Computed values

ZnMnTe2 [Cm, no. 8], keeping the CdMnTe2 lattice
functional: PBEsol
mean distance to the nearest neighbour: 2.713 Å
mean distance from the Zn site to its 4 nearest neighbours: 2.722 Å

CoNiSi4 [C2/m, no. 12], sheared by +4.5% between the [010] and [001] axes
functional: PBEsol
mean distance to the nearest neighbour: 2.284 Å
shortest distance from Co to its first shell of neighbours: 2.274 Å
longest distance from Co to its first shell of neighbours: 2.328 Å

zircon-type LuVO4 [I41/amd], +4.5% uniaxial strain along [001], other dimensions held
functional: PBE
mean distance to the nearest neighbour: 1.824 Å
shortest distance from O to its first shell of neighbours: 1.732 Å
longest distance from O to its first shell of neighbours: 1.732 Å

Ni2GaAs [Pmn21, no. 31], under uniaxial strain of +2% in the [010] direction, other dimensions fixed
functional: PBE
mean distance to the nearest neighbour: 2.383 Å
shortest distance from Ni to its first shell of neighbours: 2.342 Å
longest distance from Ni to its first shell of neighbours: 3.018 Å

Cd2InGa3O8 [R-3m, no. 166], biaxially strained by +2.4% in the (0001) plane, cell otherwise fixed
functional: PBEsol
mean distance to the nearest neighbour: 2.077 Å
shortest distance from Cd to its first shell of neighbours: 2.194 Å
longest distance from Cd to its first shell of neighbours: 2.213 Å

Hf2Pd [I4/mmm, no. 139], keeping the Hf2Au lattice
functional: PBEsol
mean distance to the nearest neighbour: 2.909 Å
mean distance from the Pd site to its 12 nearest neighbours: 3.008 Å

W2SSe3, freestanding sheet, under an in-plane biaxial strain of +1%
functional: PBE
mean distance to the nearest neighbour: 2.530 Å
height between the outermost atoms: 3.816 Å
shortest distance from W to its first shell of neighbours: 2.476 Å
longest distance from W to its first shell of neighbours: 2.838 Å

PtInSn [F-43m, no. 216], under uniaxial strain of +3.6% in the [001] direction, other dimensions fixed
functional: PBEsol
mean distance to the nearest neighbour: 2.807 Å
shortest distance from In to its first shell of neighbours: 2.807 Å
longest distance from In to its first shell of neighbours: 2.807 Å

Ga2CO [P-6m2, no. 187], keeping the Al2CO lattice
functional: PBE
mean distance to the nearest neighbour: 2.006 Å
mean distance from the Ga site to its 5 nearest neighbours: 2.022 Å

TiVO4 [Cm, no. 8], biaxially strained by +2.4% in the (010) plane, cell otherwise fixed
functional: PBE
mean distance to the nearest neighbour: 1.840 Å
shortest distance from V to its first shell of neighbours: 1.708 Å
longest distance from V to its first shell of neighbours: 2.217 Å

In2Al2P3As [R3m, no. 160], keeping the In2Ga2P3As lattice
functional: r2SCAN
mean distance to the nearest neighbour: 2.442 Å
mean distance from the Al site to its 4 nearest neighbours: 2.423 Å

HfTa4NbC6 [P3m1, no. 156], under uniaxial strain of +2.4% in the [11-20] direction, other dimensions fixed
functional: PBEsol
mean distance to the nearest neighbour: 2.226 Å
shortest distance from Hf to its first shell of neighbours: 2.270 Å
longest distance from Hf to its first shell of neighbours: 2.309 Å

AuCu3-type YSn3 [Pm-3m, no. 221], keeping the YPb3 lattice
functional: LDA
mean distance to the nearest neighbour: 3.366 Å
mean distance from the Sn site to its 12 nearest neighbours: 3.366 Å

GaAlN2 [P3m1], +1% biaxial strain in the (0001) plane, other dimensions held
functional: PBE
mean distance to the nearest neighbour: 1.934 Å
shortest distance from Ga to its first shell of neighbours: 1.966 Å
longest distance from Ga to its first shell of neighbours: 1.993 Å

TaNbN2 [Pmm2, no. 25], biaxially strained by +3% in the (001) plane, cell otherwise fixed
functional: PBEsol
mean distance to the nearest neighbour: 2.245 Å
shortest distance from Ta to its first shell of neighbours: 2.228 Å
longest distance from Ta to its first shell of neighbours: 2.268 Å

zirconium titanate [I-4m2, no. 119], biaxially strained by +2% in the (001) plane, cell otherwise fixed
functional: PBE
mean distance to the nearest neighbour: 2.021 Å
shortest distance from Zr to its first shell of neighbours: 2.079 Å
longest distance from Zr to its first shell of neighbours: 2.184 Å

HgClI [P-4m2, no. 115], sheared by +4.5% between the [100] and [001] axes
functional: PBE+D3(BJ)
mean distance to the nearest neighbour: 2.661 Å
shortest distance from Hg to its first shell of neighbours: 2.497 Å
longest distance from Hg to its first shell of neighbours: 2.863 Å

PZT 50/50 [P4mm, no. 99]
functional: PBE
mean distance to the nearest neighbour: 2.047 Å
lattice constant a: 5.672 Å
lattice constant c: 4.434 Å
shortest distance from Pb to another atom: 2.534 Å

GeS2 [Ibam], on the lattice of SiS2
functional: r2SCAN+D3(BJ)
mean distance to the nearest neighbour: 2.208 Å
mean distance from the Ge site to its 4 nearest neighbours: 2.208 Å

In2Ga3Sb3N8 [Pm, no. 6], keeping the In2Ga3Al3N8 lattice
functional: r2SCAN
mean distance to the nearest neighbour: 1.930 Å
mean distance from the Sb site to its 4 nearest neighbours: 2.126 Å

SbBN2 [Amm2], on the lattice of AlBN2
functional: rev-vdW-DF2
mean distance to the nearest neighbour: 1.505 Å
mean distance from the Sb site to its 3 nearest neighbours: 1.920 Å

Tl4As3 [R-3m, no. 166], keeping the Sn4As3 lattice
functional: PBEsol
mean distance to the nearest neighbour: 2.853 Å
mean distance from the Tl site to its first shell of neighbours: 2.865 Å

CrSbI [P-6m2, no. 187], keeping the WSbI lattice
functional: rev-vdW-DF2
mean distance to the nearest neighbour: 2.724 Å
mean distance from the Cr site to its 6 nearest neighbours: 2.724 Å

3R-InAgO2, keeping the LuAgO2 lattice
functional: PBEsol
mean distance to the nearest neighbour: 2.097 Å
mean distance from the In site to its 6 nearest neighbours: 2.213 Å

wurtzite-derived zinc silicon nitride, biaxially strained by +1% in the (001) plane, cell otherwise fixed
functional: r2SCAN
mean distance to the nearest neighbour: 1.824 Å
shortest distance from Si to its first shell of neighbours: 1.743 Å
longest distance from Si to its first shell of neighbours: 1.762 Å

Zr3VC4 [Pm-3m, no. 221], biaxially strained by +2% in the (110) plane, cell otherwise fixed
functional: r2SCAN
mean distance to the nearest neighbour: 2.322 Å
shortest distance from Zr to its first shell of neighbours: 2.322 Å
longest distance from Zr to its first shell of neighbours: 2.345 Å

GeTa4C4Sn [P3m1], +3.38% shear strain between [11-20] and [1-100]
functional: PBEsol
mean distance to the nearest neighbour: 2.133 Å
shortest distance from Ge to its first shell of neighbours: 2.665 Å
longest distance from Ge to its first shell of neighbours: 2.779 Å

CrVS4 [P-6m2, no. 187], sheared by +2.25% between the [11-20] and [0001] axes
functional: PBE+D3(BJ)
mean distance to the nearest neighbour: 2.309 Å
shortest distance from Cr to its first shell of neighbours: 2.292 Å
longest distance from Cr to its first shell of neighbours: 2.294 Å

Mo2S3Se [P-3m1], +4.5% shear strain between [1-100] and [11-20]
functional: PBE+D3(BJ)
mean distance to the nearest neighbour: 2.405 Å
shortest distance from Mo to its first shell of neighbours: 2.382 Å
longest distance from Mo to its first shell of neighbours: 2.532 Å

barium aluminum tantalate [P4/mmm, no. 123], sheared by +3.6% between the [100] and [001] axes
functional: r2SCAN
mean distance to the nearest neighbour: 2.126 Å
shortest distance from Al to its first shell of neighbours: 2.003 Å
longest distance from Al to its first shell of neighbours: 2.032 Å

tetragonal PTO [P4mm, no. 99], biaxially strained by +2% in the (001) plane, cell otherwise fixed
functional: PBEsol
mean distance to the nearest neighbour: 2.008 Å
shortest distance from Pb to its first shell of neighbours: 2.506 Å
longest distance from Pb to its first shell of neighbours: 2.848 Å

InAlAsSb [R3m, no. 160], sheared by +2.25% between the [0001] and [11-20] axes
functional: PBEsol
mean distance to the nearest neighbour: 2.608 Å
shortest distance from Al to its first shell of neighbours: 2.568 Å
longest distance from Al to its first shell of neighbours: 2.658 Å